ωB97M-V//ωB97X-D3(BJ) predicts that gaseous GaMe(NH3) (name: ammine(methyl)gallium) has a gallium 4s content of the orbital vacated by vertical electron removal of 32 %, a carbon 2p content of the orbital vacated by vertical electron removal of 28 %, a gallium 4p content of the orbital vacated by vertical electron removal of 26 %, a fraction of the vertically ionized orbital outside the occupied free-atom shells of 5 % and a root-mean-square radius of the orbital emptied on vertical ionisation of 1.9 angstrom.
ωB97M-V//ωB97X-D3(BJ) gives gaseous GaCpMe (name: (cyclopentadienyl)(methyl)gallium) a gallium 4s content of the orbital vacated by vertical electron removal of 38 %, a carbon 2p content of the orbital vacated by vertical electron removal of 31 %, a gallium 4p content of the orbital vacated by vertical electron removal of 20 %, a fraction of the vertically ionized orbital outside the occupied free-atom shells of 5 % and a root-mean-square radius of the orbital emptied on vertical ionisation of 2.0 angstrom.
ωB97M-V//ωB97X-D3(BJ) predicts that gaseous GaCl(OiPr) (name: chloro(isopropoxo)gallium) has a gallium 4s content of the orbital vacated by vertical electron removal of 38 %, an oxygen 2p content of the orbital vacated by vertical electron removal of 18 %, a chlorine 3p content of the orbital vacated by vertical electron removal of 17 %, a gallium 4p content of the orbital vacated by vertical electron removal of 16 %, a fraction of the vertically ionized orbital outside the occupied free-atom shells of 7 % and a root-mean-square radius of the orbital emptied on vertical ionisation of 1.9 angstrom.